Calculated properties

| Crystal | Case | Theory | Remark | Result |
|---|---|---|---|---|
| Mo-site Al substitution at the coincidence interface joining tetragonal MoSi$_2$(110) to Ti(0001) | ground-state site, 1 solute atom / 0.71 nm², 4:9 surface-cell match, in-plane rotation 0.1°, strain in Ti 2.8% and 2.5% | DFT (r2SCAN) | an idealized interface, with no sites tried inside the Ti | shortest Al-Si distance from the solute 2.42 Å; shortest Al-Ti distance from the solute 2.56 Å; shortest Al-Mo distance from the solute 2.88 Å; Hirshfeld magnetic moment of the Al solute 0.00 μB; Voronoi volume of the Al solute 14.8 Å³ |
| Al replacing Mo at the coincidence interface between tetragonal MoSi$_2$ (110) and body-centred cubic Ta (110) | ground-state site, 1 solute atom / 1.06 nm², 3:7 surface-cell match, in-plane rotation 24.7°, strain in Ta 1.4% and -3.1% | DFT (r2SCAN) | an idealized interface, with no sites tried inside the Ta | shortest Al-Si distance from the solute 2.61 Å; shortest Al-Ta distance from the solute 2.77 Å; shortest Al-Mo distance from the solute 2.97 Å; Bader charge of the Al solute 1.52 e; Voronoi volume of the Al solute 14.6 Å³ |